First-principles data

Compound & Space group & System & Theory & Surface energy [J m-2] \\
\hline
Y2Si2O7 & P21/m & (010) surface, ending in half a plane of Y over 2 O & r²SCAN & 1.51 \\